Computed values

Calculations on BaCuZn2(11-20) (R-3m, No. 166) (8.5-Å-thick slab) with r2SCAN yield a density of states within about 0.2 eV of the Fermi level of 0.647 states/eV per atom.